DFT results

crystal	symmetry	case	functional	remark	result
Mg2Cd4ZnSe7	R3m	neutral Cd vacancy (site 2 of 4), 42-atom cell, from the pure elements	MACE-MPA-0 (machine-learned potential)	-	defect formation energy 2.3 eV
Zr6PS9Te2	-	2D sheet, two solute atoms near each other	r2SCAN+SOC	doubtful: it includes the strain energy of another functional's geometry	energy change ΔE on forming the pair from isolated defects -0.701 eV